{"formula": "clean Ni(111)", "case": "reaction MoO2Cl2 → MoO2Cl* + Cl* (dissociative adsorption), periodic surface cell, 0.83 nm²", "xc": "r²SCAN+rVV10", "change in zero-point energy from the separated reactants to the product [eV]": -0.01}
{"formula": "clean monoclinic HfO₂(001) surface", "case": "etch step ClF3(g) → ClF (near the surface, with no covalent bond to it) + F (on 1 Hf and 1 O) + F (on 2 Hf) (ClF3 breaking its Cl-F bond), 1.06 nm^2 surface supercell", "xc": "r²SCAN+rVV10", "remark": "the surface is metastable, as it has a lower form", "ΔE_ZPE for the reaction, from isolated reactants to product [eV]": -0.01}
{"formula": "α-cristobalite SiO2(101) with 4.9 single silanols per nm²", "case": "reaction O-SiMe2(NMe2)* + O → O-SiMe(NMe2)(CH2)* + OH (hydrogen abstraction by a radical; following O-H* + SiMe2(NMe2)2 → O-SiMe2(NMe2)* + HNMe2; the grafted Si is bonded to one O of the surface), 1.63 nm² cell", "xc": "r²SCAN+rVV10", "ZPE contribution to the overall reaction energy, with reactants and products both at infinite separation [eV]": -0.12}
{"formula": "amorphous-phase La₂O₃", "case": "reaction La-O + HF → La-F + H-O of one molecule with one La-O bond, for one 2.48 Å La–O linkage taken as typical, its attacked La having 7 bonds to O and its outgoing O bridging 4 La at 93°, 98° and 103° to the linkage", "xc": "r²SCAN+rVV10", "remark": "a learned potential made the glass; other bonds change too; the molecule falls apart with no barrier; the attacked bond doesn't fully break", "zero-point vibrational energy correction to the reaction energy (isolated molecule and bare glass as reactants) [eV]": 0.13}
{"formula": "fluorinated α-Al₂O₃(0001), θ(F) = 15.3 nm⁻²", "case": "ligand transfer F* + AlCl(CH3)2 → Cl* + AlF(CH3)2, which hands Cl to a top Al atom (originally bonded to 3 O and 3 F; already with 1 Cl in place of as many F), 1.37 nm^2 surface supercell", "xc": "r²SCAN+rVV10", "remark": "a surface atom is also pulled from its site; the product has a lower form", "ZPE(separated products) − ZPE(separated reactants) [eV]": -0.03}
{"formula": "W(110) with a terrace F coverage of 3.5 nm⁻²", "case": "etch step *WF3 + *F → WF4(g) (the W is an adatom, and takes F from the terrace), 1.13 nm^2 surface supercell", "xc": "r²SCAN+rVV10", "remark": "a structure isn't fully relaxed", "ΔE_ZPE for the reaction to the separated products [eV]": -0.02}
{"formula": "bare AlN(101̄0) slab", "case": "etch step HCl(g) → Cl (on 1 Al) + H (on 1 N) (HCl splitting its H-Cl bond, starting over Al and N), supercell cross-section 0.93 nm²", "xc": "r²SCAN+rVV10", "ΔZPE_rxn (separated reactants → product) [eV]": 0.15}
{"formula": "silicon-rich hydrogenated amorphous silicon nitride (SiN:H) with 13% H (modelled as Si52N56H16)", "case": "reaction Si-N + HF → Si-F + H-N of one molecule with one Si-N bond, at one 1.85 Å bond picked for a low transition state, with the attacked Si bonded to 4 N, and the leaving N to 3 Si at angles of 110° and 131° to the bond", "xc": "r²SCAN+rVV10", "remark": "the glass is a bond-switching model; the molecule splits at another bond first", "zero-point vibrational energy correction to the reaction energy (isolated molecule and bare glass as reactants) [eV]": 0.15}